At the r²SCAN level, Hf2CoPtGe2 (P3m1) shows a resistivity times mean free path, ρλ (along c) of 44.30 10⁻¹⁶ Ω m².
At the r²SCAN level, Pd2AgZn (P4/mmm) (on the lattice of Au2AgZn) shows a resistivity times mean free path, ρλ (along c) of 11.97 10⁻¹⁶ Ω m².
At the r²SCAN level, Sc3Pt2In (P4/mmm) shows a resistivity times mean free path, ρλ (along c) of 12.73 10⁻¹⁶ Ω m².
According to PBEsol, Y2ZnAl3 (P3m1) (at the lattice parameters of Y2ZnGa3) has a resistivity times mean free path, ρλ (along c) of 20.51 10⁻¹⁶ Ω m².
At the PBEsol level, PdPtSb2 (P-3m1) shows a resistivity times mean free path, ρλ (along c) of 11.45 10⁻¹⁶ Ω m².
According to PBEsol, SrNiSn3 (I4mm) has a resistivity times mean free path, ρλ (along c) of 23.30 10⁻¹⁶ Ω m².
According to PBEsol, alpha-Sc has a resistivity times mean free path, ρλ (along c) of 5.054 10⁻¹⁶ Ω m².
At the r²SCAN level, Y2NiZn (P4/mmm) shows a resistivity times mean free path, ρλ (along c) of 16.57 10⁻¹⁶ Ω m².